Simulation summary

1. gaseous SiFClBr2⁻, doublet, anion of: dibromochlorofluorosilane: ωB97X-D3(BJ) zero-point energy correction 0.164 eV, min. harmonic vib. freq. 72 cm^-1, largest harmonic wavenumber 824 cm^-1
2. gaseous RuMe, name: methylruthenium: ωB97X-D3(BJ) zero-point energy correction 0.926 eV, min. harmonic vib. freq. 521 cm^-1, largest harmonic wavenumber 3086 cm^-1
3. gaseous SiOF, name: fluorooxosilicon: ωB97X-D3(BJ) zero-point energy correction 0.148 eV
4. gaseous Zr(OH)2, name: dihydroxozirconium: ωB97X-D3(BJ) (remark: a ground state's spin is unsure) zero-point energy correction 0.683 eV, min. harmonic vib. freq. 81 cm^-1, largest harmonic wavenumber 4007 cm^-1
5. gaseous Co(CO)2(NO)(NCMe)⁺, doublet, cation of: (acetonitrile)dicarbonyl(nitrosyl)cobalt: ωB97X-D3(BJ) zero-point energy correction 1.885 eV
6. gaseous Cu(NMe2)2⁻, singlet, anion of: bis(dimethylamido)copper: ωB97X-D3(BJ) zero-point energy correction 4.335 eV
7. gaseous C2F5Br, name: bromopentafluoroethane: ωB97X-D3(BJ) zero-point energy correction 0.740 eV, min. harmonic vib. freq. 69 cm^-1, largest harmonic wavenumber 1363 cm^-1
8. gaseous Co(iPr-amd)⁻, quartet, anion of: (N,N'-diisopropylacetamidinato)cobalt: ωB97X-D3(BJ) (remark: a ground state's spin is unsure) zero-point energy correction 6.619 eV
9. gaseous BMe2(NEt2), name: (diethylamino)dimethylborane: ωB97X-D3(BJ) zero-point energy correction 5.975 eV
10. gaseous SeBr(NH2)⁻, doublet, in loosely held pieces, anion of: amidobromoselenium: ωB97X-D3(BJ) zero-point energy correction 0.693 eV, min. harmonic vib. freq. 55 cm^-1, largest harmonic wavenumber 3675 cm^-1
11. gaseous BF2(OH2)⁺, singlet, cation of: aquadifluoroboron: ωB97X-D3(BJ) zero-point energy correction 0.984 eV, min. harmonic vib. freq. 335 cm^-1, largest harmonic wavenumber 3738 cm^-1
12. gaseous Ti(NEtMe)4⁺, doublet, cation of: tetrakis(ethylmethylamido)titanium: ωB97X-D3(BJ) zero-point energy correction 12.119 eV
13. gaseous Al(SH)2⁻, singlet, anion of: bis(sulfanyl)aluminium: ωB97X-D3(BJ) zero-point energy correction 0.507 eV, min. harmonic vib. freq. 135 cm^-1, largest harmonic wavenumber 2752 cm^-1
14. gaseous GeMeBr⁻, doublet, anion of: bromo(methyl)germanium: ωB97X-D3(BJ) zero-point energy correction 0.978 eV, min. harmonic vib. freq. 152 cm^-1, largest harmonic wavenumber 3109 cm^-1
15. gaseous Fe(C4H6)(CO)2⁺, doublet, cation of: (butadiene)dicarbonyliron: ωB97X-D3(BJ) (remark: a ground state's spin is unsure) zero-point energy correction 2.904 eV
16. gaseous NbH4⁺, triplet, rearranged, cation of: niobium tetrahydride: ωB97X-D3(BJ) zero-point energy correction 0.790 eV, min. harmonic vib. freq. 565 cm^-1, largest harmonic wavenumber 2579 cm^-1
17. gaseous FeCl2, name: iron dichloride: ωB97X-D3(BJ) zero-point energy correction 0.064 eV
18. gaseous GaMe2(NCO), name: (isocyanato)dimethylgallium: ωB97X-D3(BJ) zero-point energy correction 2.324 eV
19. gaseous PbOCl2⁻, doublet, anion of: dichlorooxolead: ωB97X-D3(BJ) zero-point energy correction 0.078 eV
20. gaseous AsMe2(SMe)⁺, doublet, cation of: (methanethiolato)dimethylarsine: ωB97X-D3(BJ) zero-point energy correction 3.111 eV
21. gaseous HfCl2(NH2)2⁺, doublet, cation of: diamidodichlorohafnium: ωB97X-D3(BJ) zero-point energy correction 1.414 eV
22. gaseous RuO, name: ruthenium monoxide: ωB97X-D3(BJ) zero-point energy correction 0.058 eV, harmonic wave number ν̃_harm 937 cm^-1
23. gaseous Mn(CO)2, name: dicarbonylmanganese: ωB97X-D3(BJ) zero-point energy correction 0.424 eV, min. harmonic vib. freq. 78 cm^-1, largest harmonic wavenumber 2143 cm^-1
24. gaseous MoCpF2⁻, triplet, anion of: (cyclopentadienyl)difluoromolybdenum: ωB97X-D3(BJ) zero-point energy correction 2.346 eV